Computed values

The reaction O-H* + POCl3 → O-POCl2* + HCl (first ligand exchange) on α-cristobalite SiO2(101) with 4.9 single silanols per nm² (1.63 nm² cell) was studied in transition-state theory on r2SCAN+rVV10 (remark: this method missed its lab check on barriers), where its base-10 logarithm of the forward reaction rate constant (s⁻¹) from the adsorbed complex at 300 °C equals -1.7 and its base-10 logarithm of the forward reaction rate constant (s⁻¹) from the adsorbed complex at 400 °C equals 0.2.
The etch step (*N)HfF3 + HF(g) + H2O(g) → *NH + HfF4(g) + H2O(g) (HF breaking the last Hf-N back bond, with H2O as the proton's relay; once the site has reacted with 2 HF; Hf in place of the reacting Si atom; the site also has a dative bond to *NH2) on β-phase Si₃N₄ (0001) surface functionalized with NH₂ at 6.0 groups/nm² and NH at 6.0 groups/nm² (computational cell spanning 1.50 nm² in the surface plane) was studied in transition-state theory on r2SCAN+rVV10 (remark: this method missed its lab check on barriers; a higher saddle may lie on the way; the products lie above the transition state), where its log10 k (k in s⁻¹, reaction from the adsorbed state, 25 °C) equals -5.6, its log10 k (k in s⁻¹, reaction from the adsorbed state, 250 °C) equals 2.0 and its log10 k (k in s⁻¹, reaction from the adsorbed state, 600 °C) equals 5.9.